Calculated properties

η-AuSn4 (Ccce), dilute P solute by DFT-r2SCAN (remark: it replaces Sn) → solution enthalpy at the solid solubility limit 0.69 eV, relaxation volume ΔV_rel -2.8 Å³ per solute atom
(112)-oriented tetragonal LaAu₃In₄ surface (P4/mmm, No. 123), outermost layer Au, subsurface 2 In by DFT-r2SCAN → vacuum work function 4.09 eV
CdSiAsP (I212121), Cd vacancy, in the growth that favours it most by r²SCAN with HSE06 band edges → defect formation energy at the valence band maximum (q = +2) 2.45 eV, defect formation energy at the valence band maximum (q = +1) 2.74 eV, defect formation energy at the valence band maximum (q = 0) 2.54 eV, defect formation energy at the valence band maximum (q = -2) 3.20 eV
rhombohedral BTO, H interstitial by DFT-HSE06 (remark: further charges may be stable) → zero-phonon transition energy for hole capture by the q = 0 defect 3.44 eV, E_rel (h⁺ capture at q = 0) 0.77 eV, avg. phonon energy (h⁺ capture at q = 0) 80 meV, HR factor S, lower limit (h⁺ capture, charge state 0) 9.6, classical energy barrier for hole capture by multiphonon emission at charge 0 2.33 eV, PL peak position for radiative hole capture by the 0 charge state 2.67 eV